crystal	space group	system	functional	result
Ge₇Si₅	P3m1, No. 156	+1.5% biaxial strain in the (10-10) plane	Tersoff (force field)	energy relative to the unstrained cell 5.392 meV/atom; mean in-plane stress, positive in tension 2.622 GPa
PtS₂	P3̄m1, No. 164	-1.5% uniaxial strain along [11-20]	PBE+D3(BJ)	energy relative to the unstrained cell 2.086 meV/atom; uniaxial stress, positive in tension -2.566 GPa
8H-ZnS	P6₃mc, No. 186	-2% biaxial strain in the (0001) plane	PET-OMAD-S (machine-learned potential)	energy relative to the unstrained cell 7.694 meV/atom; mean in-plane stress, positive in tension -3.284 GPa
Ag₃As	P6₃cm, No. 185	+4.5% biaxial strain in the (0001) plane	PET-OMAD-S (machine-learned potential)	energy relative to the unstrained cell 26.50 meV/atom; mean in-plane stress, positive in tension 5.003 GPa
BP	P6₃/mmc, No. 194	+1% uniaxial strain along [1-100]	LDA	energy relative to the unstrained cell 1.796 meV/atom; uniaxial stress, positive in tension 3.891 GPa
TiSn3S3Se5	P3m1	+1% biaxial strain in the (0001) plane	PBE+D3(BJ)	energy relative to the unstrained cell 1.856 meV/atom; mean in-plane stress, positive in tension 1.284 GPa
InS	-	freestanding sheet, +2.4% uniaxial strain along a shortest lattice vector, other dimensions held	AM05	energy relative to the unstrained cell 1.722 meV/atom; uniaxial stress, positive in tension 1.381 N/m
La₂YAl₃O₉	P3̄m1, No. 164	-0.8% uniaxial strain along [11-20]	PBE	energy relative to the unstrained cell 0.728 meV/atom; uniaxial stress, positive in tension -2.711 GPa